First-principles data

DFT (r2SCAN) gives ZnPd2Ta [P4/mmm] a resistivity times mean free path along worst axis of 11.3 ×10⁻¹⁶ Ω m².
DFT (r2SCAN) gives ZnAu6Ba2Si [Fm-3m] a states at the Fermi level of 0.26 per eV per atom.
DFT (r2SCAN) predicts that CuAgZn2 [I-4m2] has a width of hyperbolic range of 0.00 eV and a mean interband ε2 from 800 to 2500 nm of 22.
r2SCAN+U predicts that MnRa2B6O12 [R-3] has a magnetisation of 0.23 T.
DFT (r2SCAN) predicts that SnInAu4Sb2 [I4/mmm] has an elastic constant (C11) of 167 GPa, an elastic constant (C12) of 46.1 GPa, an elastic constant (C13) of 45.2 GPa, an elastic constant (C33) of 151 GPa, an elastic constant (C44) of 1.4 GPa and an elastic constant (C66) of 6.3 GPa.
DFT (r2SCAN) gives ThCaB8 [Cmmm] a mean Bader basin volume (Ca) of 12.0 Å³, a mean Bader basin volume (Th) of 19.8 Å³ and a mean Bader basin volume (B) of 9.3 Å³.
DFT (r2SCAN) predicts that HfRhBa2O6 [Fm-3m] has a magnetisation of 0.086 T and a spin polarisation at Fermi level of -100 %.
DFT (r2SCAN) gives CaCuSn2 [P21/m] a volume of 23.9 Å³/atom.
DFT (r2SCAN) predicts that Al3Au2Ca2 [C2/m] has an interband ε2 (3 eV) of 9.3 and an interband ε2 (5 eV) of 4.8.
DFT (r2SCAN) predicts that Zn2Ni2Sr3As4 [P-3m1] has a log moment slope with log volume of 1.02 and a hydrostatic bulk modulus of 67.8 GPa.
DFT (r2SCAN) gives ZnCu4La2Ge3 [P-4m2] a reflectance (450 nm) of 46 %, a reflectance (550 nm) of 45 %, a reflectance (633 nm) of 49 % and a reflectance (650 nm) of 50 %.
DFT (r2SCAN) gives CuTiB [Cmcm] a volume of 10.8 Å³/atom.
DFT (r2SCAN) gives Bi3Pd5 [Cmcm] a formation energy of -0.22 eV/atom.
r2SCAN+rVV10 gives BiY2Se [R-3m] an interband ε2 (3 eV) of 11 and an interband ε2 (5 eV) of 9.2.
DFT (r2SCAN) predicts that La3Cu4Sb4O2 [I4/mmm] has a resistivity times mean free path along worst axis of 421 ×10⁻¹⁶ Ω m².
DFT (r2SCAN) gives NiIn6 [P4/mmm] a mean Bader charge (Ni) of -0.51 e and a mean Bader charge (In) of 0.09 e.